Computed values

PuF₄ (plutonium(IV) fluoride) (Fmm2) / r2SCAN meta-GGA / cell volume per atom 13.4 Å^3/atom
Gd₆AuBi₂ (P6̄2m) / r2SCAN meta-GGA / density 9.69 g/cm³ / formation energy ΔE_cp relative to the most competing phases -44 meV/atom / E_coh 4.36 eV atom⁻¹ / Fermi-level density of states 0.48 per eV per atom
HgCrO4 (Cmcm) / r2SCAN meta-GGA / formation energy per atom -1.32 eV atom⁻¹
LuY₂Rh₃Pb₃ (Amm2) / r2SCAN meta-GGA / net magnetic moment μ 0.00 Bohr magnetons per atom
PbAu₂O₄ (I4₁/a) / r2SCAN meta-GGA / net magnetic moment μ 0.00 Bohr magnetons per atom
LaCdAlO₄ (I4mm) / HSE06 hybrid DFT / calculated E_g (direct) 3.98 eV
Hg2HfI6 (R-3) / DFT (PBE) / calculated E_g (direct) 1.96 eV
IrSn (P2₁/m) / DFT (PBE) / formation energy per atom -0.17 eV atom⁻¹
otavite (cadmium(II) carbonate) / DD-RSH-CAM with spin-orbit coupling / calculated energy gap 6.83 eV
Ta₄MoOs₃ (Im3̄m) / DFT (PBE) / formation energy per atom -0.31 eV atom⁻¹
Mn5Ge3N (P63/mcm) / r2SCAN meta-GGA / cell volume per atom 13.3 Å^3/atom
Eu₂H₃S₃Cl (Pm), gap: HSE06, wavelength: 589, thickness: 500 / r²SCAN+rVV10 / calculated Kane energy parameter of the lowest vertical band-to-band transition 0.05 eV
RhGe5P3 (P1) / r2SCAN meta-GGA / net magnetic moment μ 0.00 Bohr magnetons per atom
Ca₄NiO₅ (R3̄m) / r2SCAN meta-GGA / cell volume per atom 12.6 Å^3/atom
HgZn₂F₆ (Pmn2₁) / r2SCAN meta-GGA / cell volume per atom 12.5 Å^3/atom
Ni(NH₃)₂Cl₂ (diamminedichloronickel(II)) (Cm) / r²SCAN+rVV10 / density 2.34 g/cm³ / formation energy ΔE_cp relative to the most competing phases 41 meV/atom / E_coh 3.47 eV atom⁻¹